First-principles data

FePI [Pmn21], lattice parameters set to FeAsI values; r²SCAN; lowest optical-branch frequency at the BZ center (negative for an imaginary mode) 84.40 cm⁻¹